DFT results

## tetragonal AuAgCu2 (space group I4/mmm, No. 139)
PET-MAD-S 1.6 (machine-learned potential) results
remark: without LO-TO splitting
top optical phonon: 194 cm⁻¹

## monoclinic Cu4ZnAl (space group C2/m, No. 12), under biaxial strain of -1.5% in the (100) plane
r²SCAN results
remark: doubtful: it relaxed to a cell whose proportions differ from the given one's by over 8%; without LO-TO splitting
top optical phonon: 327 cm⁻¹

## Ti2Ge5C7 (space group R3m), +1.2% biaxial strain in the (0001) plane
GGA-PBEsol results
remark: without LO-TO splitting
top optical phonon: 754 cm⁻¹

## monoclinic Cd3BiClI2 (space group Pm, No. 6)
r²SCAN results
remark: without LO-TO splitting
top optical phonon: 193 cm⁻¹

## tetragonal silver gallium germanium sulfide (space group I-4, No. 82)
PET-OMAD-S (machine-learned potential) results
remark: without LO-TO splitting
top optical phonon: 379 cm⁻¹

## rhombohedral Sc2SiTe (space group R-3m, No. 166), ε_biax = +2% in the (10-10) plane, all other strains zero
PET-OMat-S (machine-learned potential) results
remark: without LO-TO splitting
top optical phonon: 294 cm⁻¹

## CaAuLi (space group Imm2)
HSE results
remark: without LO-TO splitting
top optical phonon: 360 cm⁻¹

## beta-BaHfP2O8, under biaxial strain of -1.5% in the (0001) plane
r²SCAN results
remark: without LO-TO splitting
top optical phonon: 1227 cm⁻¹